| Compound | System | Theory | Remark | Standard Gibbs energy change (ΔG°, 25 °C) [kJ mol⁻¹] |
|---|---|---|---|---|
| aqueous conversion of [Cu(C3H2O4)(OH)(H2O)2]⁻ (square pyramidal, doublet, ligand bound by 2 carboxyl O) to [Cu(C3H2O4)(OH)(H2O)]⁻ (square planar, doublet, ligand bound by 2 carboxyl O) | balanced by liquid water; ligand, in any protonation state: malonate | LC-ωPBE-D3(BJ)/SMD//B3LYP-D4 with no outer waters | not checked against measurements | -6.4 |